First-principles data

| crystal | functional | remark | result |
|---|---|---|---|
| C2/m tantalum diantimonide (20-1)/Pm-3m tetrairon nitride (100) | r2SCAN+rVV10 | - | work per unit area to separate the interface into two free surfaces 2.77 J m-2; shortest distance across the interface 2.51 Å; contact potential across the interface 0.651 eV |
| P63/mmc zirconium(10-10) on top of R-3m gallium germanium telluride (0001) | r2SCAN+rVV10 with HSE06 band edges | this method failed a lab check: a barrier's change between two metals on one substrate | n-SBH 0.764 eV; p-SBH 0.0395 eV |
| Ia-3d YAG(110)/F-43m ScNiSb(110) | r2SCAN+rVV10 | - | work per unit area to separate the interface into two free surfaces 1.91 J m-2; shortest distance across the interface 1.96 Å; interface dipole potential -0.389 eV |
| Fm-3m VH2(111) on Ima2 Ca2Al2O5(110), fit 2 | r2SCAN+rVV10 | - | shortest distance across the interface 1.90 Å; interface dipole potential 1.14 eV |